| Formula | Space group | System | Method | Calculated E_gap [eV] |
|---|---|---|---|---|
| intermetallic WRu2In | Fm-3m, No. 225 | - | DFT-HSE06 | 0.00 |
| C2GeSi2Sn | Pmm2, No. 25 | (2,2) superlattice | DFT-HSE06 | 0.00 |
| barium cobalt germanide Ba2CoGe | R3m, No. 160 | - | optB88-vdW | 0.00 |
| LaRhBN | P4/nmm | - | rev-vdW-DF2 | 0.00 |